Computed values

Q: What does r²SCAN give for tungsten solute at the Σ5 (210)[001] coincidence-site-lattice symmetric tilt boundary in bcc molybdenum (area per solute atom of 0.89 nm²) (remark: not checked against measurements)?
A: The surface binding energy of the solute relative to a substitutional site in bulk Mo, negative for binding, at the most stable site on either fracture surface is 0.00 eV.